GGA-PBEsol run on Au, (001)-plane biaxial strain: -2.25%, cell clamped out of plane finished: DOS within ~0.2 eV of E_F = 0.276 states/eV per atom, average Fermi velocity = 13.58 10⁵ m/s, strain energy = 21.13 meV atom⁻¹, mean in-plane stress σ_∥ (positive = tensile) = -9.363 GPa